Computed values

Q: What does rev-vdW-DF2 give for MoBr<sub>3</sub> adsorbed on Mo(110) already carrying 5.3 Br adatoms per square nanometre (periodic surface cell of 1.12 square nanometres)?
A: The shortest bond from adsorbate Mo to surface Mo is 2.43 Å, the shortest bond from adsorbate Br to surface Mo is 2.68 Å and the longest Mo-Br bond length within the adsorbate is 2.66 Å.